When an O vacancy with one H inside, in amorphous InSbO (cation ratio In:Sb = 5:1) (6 potential electron traps sampled, Fermi level at the conduction band bottom) is calculated with HISS (remark: a learned potential made the glass; not checked against measurements), the percentage of sites favoring the +1 charge state energetically is 100 %.